Q: What does DD-PBE0 on HSE06 geometries give for Sn on In's site next to a vacancy of Ga in InGaZnO4 (P2/m) (Ga and Zn ordered in rows, charge -1, spin 1/2, on the In site with 6 O at a mean 2.19 Å, about C1 symmetry, nucleus: Zn with 4 O at 1.94 to 2.00 Å, 1.97 Å from the atom with the most spin) (remark: the isotropic part lacks core polarization)?
A: The a_iso(⁶⁷Zn) is -17.7 MHz and the Zn-67 anisotropic HFCC A_dip (A∥ = A_iso + 2A_dip) is -1.84 MHz.